{"formula": "two-dimensional NbOBr₂ monolayer with the NbOI₂-type lattice", "case": "at -2% strain along the metal-oxygen chain axis with the other axis held, relaxed from a polar start", "xc": "r²SCAN+rVV10", "remark": "not checked against measurements; it has no polar well", "lattice constant along the metal-oxygen chain axis [Å]": 3.792, "lattice constant along the halogen-bridged axis [Å]": 6.999, "thickness t between the top and bottom planes of atoms [Å]": 4.21, "metal dimerization (long minus short metal-metal distance across the halogen bridges) [Å]": 1.006, "2D stress along the metal-oxygen chain axis (positive if tensile) [N/m]": -3.10, "2D stress along the halogen-bridged axis (positive if tensile) [N/m]": -0.07}